ordered Si₀.₂₅Ge₀.₇₅O₂ (No. 71), biaxially strained by -1% in the (001) plane by DFT (LDA) → energy relative to the unstrained structure 5.081 meV/atom, direction-averaged in-plane stress σ_ip (positive for tension) -8.582 GPa
rock-salt BaSe (Fm-3m) by DFT-PBEsol → Voigt–Reuss–Hill shear modulus 22.80 GPa, Hill Young's modulus E_H 57.56 GPa, c11 93.53 GPa, c12 13.78 GPa, c44 15.40 GPa
SnSb₂Te₄, 2D sheet, in-plane ε_xx = ε_yy = +0.8% by PET-OMat-S (machine-learned potential) (remark: without LO-TO splitting) → ω_max(Γ) 156 cm-1
CdAlS₂Cl (No. 10) by SevenNet-l3i5 (machine-learned potential) → average volume per atom 23.8 A^3/atom